DFT results

Calculations on the gas-phase reaction Sc(OtBu)3 + H2O → Sc(OH)(OtBu)2 + tBuOH with PBE0-D3(BJ) yield a transition-state imaginary wavenumber (magnitude) of 926 cm-1, an O···H separation in the TS structure for the bond undergoing scission of 1.201 Å, a Sc···O separation in the TS structure for the bond undergoing scission of 2.074 Å, a r‡(O···H), forming of 1.232 Å and a r‡(Sc···O), forming of 2.121 Å.